## a shorted capacitor of polar (Pca21) Hf0.5Zr0.5O2 (001) between Ta-ended TaN(111) electrodes, 8 cation planes thick, ordered alloy, rock-salt TaN strained to fit the film, abrupt single-domain model, polarization counted from cubic fluorite, with 1/2 F added for each outermost cation at its top interface, polarized toward the top interface, at the interface that the polarization points toward
r2SCAN+rVV10 results
remark: not checked against measurements; an electrode reconstructed; the film reconstructed here
distance between the film's outermost cation plane and the first electrode plane: 2.82 Å
interface-plane rumpling on the electrode side: 0.30 Å
electrode Bader charge (half nearest the interface): 4.01 e/nm²
average net Bader charge of the outermost F in the film: -0.82 e
average net Bader charge of the outermost O in the film: -1.29 e
maximum height of the film's F atoms above its outermost cation plane: 0.61 Å

## a shorted capacitor of wurtzite Al0.86Sc0.14N (0001) between MoSi2(110) electrodes, 8 cation planes thick, ordered alloy with zigzag chains of the rarer cation, tetragonal MoSi2 strained to fit the film, abrupt single-domain model, at the interface that the polarization points away from
r2SCAN+rVV10 results
remark: not checked against measurements; the electrode is strained by up to 7.5%; an electrode reconstructed
distance between the film's outermost cation plane and the first electrode plane: 2.60 Å
interface-plane rumpling on the electrode side: 0.60 Å
electrode Bader charge (half nearest the interface): 5.02 e/nm²
average net Bader charge of the outermost N in the film: -2.22 e
maximum height of the film's N atoms above its outermost cation plane: 0.74 Å